DFT results

formula  space group  system  theory  remark  result
Zn3MgS3Te  Pm  neutral Zn vacancy (V_{Zn}) (site 2 of 3), 32-atom cell  TM  doubtful  net spin moment of the cell 0.199 μB; largest spin moment on one atom 0.044 μB
In2Mg2Ca2Ba  R-3m  substitutional Ge impurity at the In site (Ge_{In}), 1 in 8  vdW-DF-C09  -  density of states within about 0.4 eV of the Fermi level 0.543 states/eV per atom
CaBa5  Amm2  (110) surface, 9.1 Å film  MVS  doubtful: the cells may differ in a second way, such as a distortion that only some of them made, so their differences needn't come from the stated change  work function 2.3 eV
BaAu2SnSb  I-4m2  (100) surface, 4.7 Å film  r2SCAN  -  density of states within about 0.2 eV of the Fermi level 0.524 states/eV per atom